DFT results

compound; symmetry; theory; remark; result
tetragonal Au2Pd; #139; GGA-PBEsol; doubtful; lattice constant c 8.592 Å
orthorhombic Cd3Ag; #65; HSE12s; -; density of states within about 0.4 eV of the Fermi level 0.280 states/eV per atom